Simulation summary

A C atom (bonded to O and Co; C-O 1.14 Å, C-Co 1.73 Å) of intact adsorbed CoCp(CO)2 on fluorinated ($\bar{1}$11) surface of monoclinic HfO$_{2}$ with 18.3 F atoms per nm² (adsorbed at an areal density of 0.76/nm²) was studied in PBEsol ΔSCF on r2SCAN+rVV10 geometries (remark: not checked against measurements; the surface is metastable, as it has a lower form; a bond of the surface opens), where its core-level C 1s binding-energy shift (relative to C bonded to O and Co in gaseous CoCp(CO)2) equals 0.33 eV. A Ga atom (bonded to 3 N at 1.95 to 2.02 Å; 1.8 Å from the defect's centre; 4.0 Å into the Al0.25Ga0.75N from the interface at the N face (000-1) of Al0.25Ga0.75N) at an N vacancy (charge -1; 3.3 Å into the Al0.25Ga0.75N from the interface at the N face (000-1) of Al0.25Ga0.75N) in a stack of Si3N4 on the polar faces of Al0.25Ga0.75N was studied in r2SCAN ΔSCF on HSE06 geometries (remark: atoms' shifts narrowly missed their lab check; one small model of the interface), where its Ga 2p XPS chemical shift relative to the average binding energy inside defect-free Al$_{0.25}$Ga$_{0.75}$N equals -0.40 eV. Within r²SCAN, Co migration by the vacancy mechanism in MoSi2 [I4/mmm] (on Mo's site, paired with a vacancy of Mo, rich limits set by the pure elements or spontaneous vacancies, ignoring other compounds) (remark: this method missed its lab check; may not be converged with the cell's size; an upper bound; a lower path may be missing; diffusion in real samples may be far faster) is found to have a Mo-rich activation energy for diffusion via equilibrium vacancies of 10.20 eV and a Si-rich activation energy for diffusion via equilibrium vacancies of 8.79 eV. Within rev-vdW-DF2, an ordered monolayer of the phosphonic acid C11H25O4P (R-PO(OH)2 → RPO3H* + ½ H2, R = 11-hydroxyundecyl) on bare Ta(110) (4.35 molecules per nm², 1 per cell) (remark: this kind of calculation missed its lab check; such changes were mostly too negative) is found to have a change in work function after coating (Δφ) of -2.50 eV. Ge substituting for one Ti atom 2.8 Å beneath the Si/Ti-terminated (131) surface of C54 TiSi$_{2}$ (germanium atom shifts off its nominal site on relaxing, crystal axes a < b < c) was studied in rev-vdW-DF2 (remark: metastable, as a structure with a displaced host atom lies lower), where its vertical position of Ge above the clean surface's outermost atoms equals -1.59 angstrom, its distance of Ge from the ideal lattice position equals 1.38 angstrom, its shortest d(Ge–Si) equals 2.46 angstrom, its shortest d(Ge–Ti) equals 2.48 angstrom, its net Bader charge of Ge equals -0.29 e and its greatest distance moved by a host atom equals 1.10 angstrom. An O atom (neighbours Zn at 1.99 Å (which has 3 O), Zn at 2.09 Å (5 O), Zn at 2.17 Å (4 O), Zn at 2.21 Å (4 O), In at 2.23 Å (6 O); 2.63 Å from the defect) at an O vacancy holding one H (charge +1; as H on metal; the missing O was bonded to 4 Zn; nearest metals Zn at 1.9 Å, Zn at 1.9 Å, Zn at 2.1 Å, Zn at 2.6 Å and Zn at 3.2 Å) in a-InZnO (In:Zn = 1:5) was studied in r2SCAN ΔSCF (remark: not checked against measurements; a learned potential made the glass; without the cell's charged background, about 0.2 eV higher per unit of positive charge), where its ΔE$_{B}$(O 1s) with respect to the pristine-film O average equals -0.04 eV. Within r2SCAN with HSE06 band edges, Pd$_\text{i}$ in monoclinic Al$_{7}$BN$_{8}$ [Cm, no. 8] (chemically ordered alloy) (remark: a lower state may be missing; a further charge may be stable) is found to have a lowest thermodynamically stable charge state of 0.00 e. hydrogen diffusion along the CSL heterointerface of Rh(111) and Ta-terminated TaN(0001) in the WC structure (16:13 coincidence cell, rotation angle 13.9°, TaN strained by 1.5% and 1.5%) was studied in r²SCAN (remark: this method missed its lab check; an idealized interface), where its excess energy of H on a substitutional site over the most favorable H configuration there equals 1.41 eV and its relative energy of interstitial H, referenced to the most stable H state there equals 0.00 eV.